First-principles data

ordered Al0.5Ga0.5P0.5Sb0.5 in Pmc21 by TM -> mean electron mass 0.19 electron masses
BeCaSbH in P3m1 by TASK -> mean electron mass 0.43 electron masses
HfTeF2 in R3m by PBEsol+D3(BJ)+SOC -> mean electron mass 1.05 electron masses
LiYCl4 in C2/m by r²SCAN+D3(BJ) (remark: doubtful) -> mean electron mass 1.18 electron masses
InYKCsCl6 in R3 by r²SCAN+D3(BJ) -> mean electron mass 1.08 electron masses
CaAl2As2 in R-3m by r2SCAN -> mean electron mass 0.34 electron masses
ZnVO3 in Cmcm by SOGGA -> mean electron mass 1.48 electron masses
Zn8S3SeTe4 in P3m1 by r2SCAN -> mean electron mass 0.17 electron masses
Ga6Se5S in P3m1 by r²SCAN+D3(BJ) -> mean electron mass 0.18 electron masses
Cd2Zn2Se3Te in Pm by HLE16 -> mean electron mass 0.17 electron masses
ordered CsSbSe0.5Te1.5 in P1 by MS0 -> mean electron mass 0.72 electron masses
Ag3Cs2H5 in C2/m by r²SCAN+D4 (remark: doubtful) -> mean electron mass 1.00 electron masses
Mg2Zn2Se3Te in Cm by PBEsol -> mean electron mass 0.13 electron masses
ordered BeZn0.5Hg0.5S2 in P-42m by HLE16 -> mean electron mass 0.30 electron masses
BiAg2NaBr3Cl3 in P1 by PBEsol -> mean electron mass 0.98 electron masses
ordered Mg0.5Cd0.25Hg0.25Se in I-42m by LAK -> mean electron mass 0.17 electron masses